Calculated properties

Task: estimate the GGA-PBE result for a 2D sheet of MgGaAlS4 (remark: doubtful).
Answer: work function φ 7.28 eV

Q: What does PBE+SOC give for a 2D sheet of MoWTe2S2?
A: The work function φ is 4.82 eV.

Q: What does WC give for a 2D sheet of TaZrHf2Se8 (-0.5% uniaxial strain in its plane, at right angles to a shortest lattice vector)?
A: The work function φ is 5.15 eV.

Q: What does GGA-PBE give for a 2D sheet of tantalum diselenide?
A: The work function φ is 5.39 eV.

Q: What does GGA-PBEsol give for a 2D sheet of HfWS4 (on the lattice of WMoS4)?
A: The work function φ is 5.89 eV.

Q: What does r²SCAN give for a 2D sheet of TiSSe?
A: The work function φ is 5.49 eV.

Task: estimate the DFT-LDA result for a 2D sheet of MoSnSe4.
Answer: work function φ 5.49 eV

Q: What does PBE+D3(BJ) give for a 2D sheet of Hf4Se3S3Te2 (remark: doubtful)?
A: The work function φ is 5.06 eV.

Q: What does DFT-LDA give for a sheet of Hf2Te3S3 (+3% biaxial strain in its plane)?
A: The work function φ is 4.81 eV.

Task: estimate the GGA-PBE result for a 2D sheet of FeRuBr6 (remark: doubtful).
Answer: work function φ 5.81 eV

Task: estimate the GGA-PBEsol result for a 2D sheet of rhenium ditelluride.
Answer: work function φ 3.81 eV

Q: What does GGA-PBE give for a 2D sheet of GaBiSe2Te?
A: The work function φ is 5.49 eV.